Simulation summary

Crystal	Space group	Method	Result
monoclinic La3Rh2Ge4	C2/m	r2SCAN	unscreened Drude plasma energy 2.92 eV; smallest principal value of unscreened ħω_p 2.05 eV; lowest plasmon energy ħω_pl 13.57 eV; solar energy absorption of an opaque layer 48 %; visible light transmittance of a 10 nm film 30 %; hyperbolic spectral bandwidth Δ(ħω) 0.00 eV
tetragonal In2Ga	I4/mcm	r2SCAN	unscreened Drude plasma energy 8.71 eV; smallest principal value of unscreened ħω_p 8.62 eV; lowest plasmon energy ħω_pl 11.69 eV; plasmonic quality factor −ε_1/ε_2 at 633 nm 2.1; solar energy absorption of an opaque layer 12 %; visible light transmittance of a 10 nm film 12 %
ZrTa2B6	P6/mmm	r2SCAN	unscreened Drude plasma energy 7.73 eV; smallest principal value of unscreened ħω_p 7.62 eV; lowest plasmon energy ħω_pl 22.77 eV; plasmonic quality factor −ε_1/ε_2 at 633 nm 0.77; solar energy absorption of an opaque layer 29 %; visible light transmittance of a 10 nm film 32 %
rhombohedral Ca2Ni3Rh	R-3m	r2SCAN	unscreened Drude plasma energy 3.31 eV; smallest principal value of unscreened ħω_p 3.08 eV; lowest plasmon energy ħω_pl 9.34 eV; plasmonic quality factor −ε_1/ε_2 at 633 nm 0.47; solar energy absorption of an opaque layer 37 %; visible light transmittance of a 10 nm film 30 %